Computed values

Ga2SiTe (space group P-4m2); DFT-HSE06; E_f -0.2 eV per atom
ErBiO3 (space group R3c); DFT-r2SCAN; E_f -2.6 eV per atom
Y2Zn3 (space group Cmcm); DFT-r2SCAN; E_f -0.4 eV per atom
La4IrSe3 (space group R-3m); r2SCAN+rVV10; E_f -1.9 eV per atom
Zr4CN (space group I41md); DFT-r2SCAN; E_f -1.0 eV per atom
RaZn2O3 (space group Immm); DFT-HSE06; E_f -1.8 eV per atom
stannite Cu2ZnGeS4 (space group I-42m); DFT-HSE06; E_f -0.6 eV per atom
B2AsP (space group P-4m2); DFT-HSE06; E_f -0.3 eV per atom
stannite-type Cu2ZnSiS4; DFT-r2SCAN; E_f -0.7 eV per atom
LiAlSe2 (space group I-42d); DFT-r2SCAN; E_f -1.3 eV per atom
TaMoSe4 (space group P-6m2); rev-vdW-DF2; E_f -0.7 eV per atom
ThCr2Si2 (space group I4/mmm); DFT-r2SCAN; E_f -0.6 eV per atom
Ti3SiN2 (space group P63/mmc); DFT-PBEsol; E_f -1.6 eV per atom
Lu2Si2O7 (space group P43212); DFT-r2SCAN; E_f -3.5 eV per atom
KPd2Pb (space group P63/mmc); DFT-r2SCAN; E_f -0.2 eV per atom
Ag2CdSnSe3S (space group Pc); r2SCAN+rVV10; E_f -0.4 eV per atom